DFT results

PBE run on SnBa (Cmcm, orthorhombic), (001) facet, 14.2 Å film finished: average nearest-neighbour interatomic distance = 3.304 Å, vertical distance between the film's topmost and bottommost nuclei = 12.25 Å, shortest interatomic distance = 2.910 Å